2H-SnS2 in P-3m1, 2D slab, 5-layer slab
functional: PBEsol+D3(BJ)
harmonic average of the effective mass of holes over crystal directions: 1.885 m_e

TiAl2 (100) in Cmmm, 11.8 Å thick film
functional: PW91
remark: doubtful: it includes the strain energy of another functional's geometry
surface energy γ: 1.7 J/m²

WMoTe4 in P21/m, Se substituting for Te (site 3 of 4), 1 in 16
functional: DFT (PBE)
remark: doubtful: it includes the strain energy of another functional's geometry
substitutional energy: -0.7 eV

In3Sb2As in Cmc2_1
functional: DFT (PBEsol)
D_calc: 5.666 g/cc
avg. NN distance rNN: 2.701 Å
lattice parameter along the a axis: 13.49 Å
unit-cell parameter b: 7.785 Å
unit-cell parameter c: 7.397 Å
mean separation ⟨d⟩ between antimony and its 4 closest neighbors: 2.821 Å

Zn5S2Se2Te in R3m
functional: DFT (PBEsol)
lattice parameter along the a axis: 3.969 Å
unit-cell parameter c: 48.76 Å
D_calc: 5.067 g/cc
avg. NN distance rNN: 2.395 Å
minimum atomic pair distance r_min: 2.321 Å

NbSiC2 (11-20) in R3m, 9.6 Å thick film
functional: DFT (PBEsol)
mean density of states in a window of roughly ±0.2 eV centred on EF: 0.326 states/eV per atom

InGa3As2Sb2 in P3m1, (11-20) surface, 6.4 Å film
functional: r2SCAN meta-GGA
E_vac − E_VBM: 5.2 eV

Y2Sc3InN6 in C2/m
functional: r2SCAN meta-GGA
lattice parameter along the a axis: 17.08 Å
unit-cell parameter b: 3.308 Å
unit-cell parameter c: 5.742 Å
D_calc: 5.558 g/cc
avg. NN distance rNN: 2.299 Å
lattice parameter β (conventional cell): 109.6 °

BaSrGa3Al in P3m1
functional: revPBE
mean density of states in a window of roughly ±0.4 eV centred on EF: 0.557 states/eV per atom

HfTaC2 in P-4m2
functional: DFT (PBEsol)
D_calc: 10.91 g/cc
avg. NN distance rNN: 2.096 Å
mean separation ⟨d⟩ between hafnium and its 4 closest neighbors: 2.160 Å
mean separation ⟨d⟩ between tantalum and its 4 closest neighbors: 2.074 Å
lab value: Ta0.5Hf0.5C (alloy, rock salt, Fm-3m): density 13.6 g/cm³ (X-ray diffraction)

Sr2OS (11-20) in R-3m, 5.9 Å thick film
functional: DFT (PBE)
CBM depth below vacuum: 1.8 eV

ordered Sb2Se1.5Te1.5 (010) in C2/m, 8.3 Å thick film
functional: DFT (PBEsol)
CBM depth below vacuum: 4.1 eV

LiAg2Ga in Fm-3m, Sn substituting for Ga, 1 in 8
functional: DFT (PBEsol)
lattice parameter along the a axis: 6.287 Å
⟨d⟩ from the doped site to its 8 NNs: 2.821 Å
relative change in volume per atom: 1.921 %

SbGaSe2Te in R3m, 2D slab, 1 layer thick
functional: PBE+D4
remark: doubtful
CBM depth below vacuum: 4.4 eV

beta-HfNI, Zr incorporated on the Hf sublattice (Zr_Hf), substitution level 1/8
functional: r2SCAN+rVV10
remark: doubtful: it includes the strain energy of another functional's geometry
substitutional energy: 0.0 eV

AgInTe2 (11-20) in R-3m, 6.3 Å thick film
functional: DFT (PBEsol)
surface energy γ: 0.5 J/m²

VMoO2 in P-3m1
functional: DFT (PBE)
remark: doubtful
mean density of states in a window of roughly ±0.2 eV centred on EF: 0.582 states/eV per atom
avg. Fermi velocity vF: 5.605 10⁵ m/s

LaScAl2O6 (100) in Imm2, 5.3 Å thick film
functional: DFT-LDA
remark: doubtful: the cells may differ in a second way, such as a distortion that only some of them made, so their differences needn't come from the stated change
calculated minimum direct energy gap: 3.084 eV

PbSn3O4 in Amm2, 2D slab, 1 layer thick
functional: PBE+D3(BJ)
calculated minimum direct energy gap: 2.781 eV

TiV3O8 in P2/m
functional: r2SCAN+rVV10
remark: doubtful: it includes the strain energy of another functional's geometry
formation energy from the elements: -2.9 eV per atom

RuNiSi2 in P21, (001) surface, 4.6 Å film
functional: DFT (PBEsol)
E_vac − EF: 4.5 eV

Hg2MnReO6 in Fm-3m
functional: WC
remark: not the ground state
mean density of states in a window of roughly ±0.4 eV centred on EF: 0.393 states/eV per atom
spin polarization near the Fermi level: 32.87 %
maximum local spin moment: 3.430 μB

Ge3BrI5 in P3m1, In incorporated on the Ge sublattice (In_Ge) (site 2 of 3), 8.33% In doping
functional: rVV10
remark: doubtful: the moment doesn't fit the electron count, so bands are partly filled on this k-mesh
total magnetization of the cell: 0.556 μB
maximum local spin moment: 0.147 μB

InN in F-43m, Ge substituting for In, 1 in 16
functional: DFT (PBE)
lattice parameter along the a axis: 5.006 Å
⟨d⟩ from the doped site to its 4 NNs: 1.931 Å
relative change in volume per atom: -1.601 %